Simulation summary

B segregant at the Al-terminated Cu(111)/α-Al₂O₃(0001) coincidence interface, areal solute density 1/0.72 nm⁻², commensurate 13:4 surface cells, θ = 13.9°, ε(Al₂O₃) = -4.2%, -4.2%; RPBE (remark: not checked against measurements; an idealized interface, with no sites tried inside the Al2O3; the cell's two interfaces act on each other across the thin layer; a lower, rearranged form isn't counted); segregation energy from an interstitial site in bulk Cu (negative if bound) (most stable site) -2.24 eV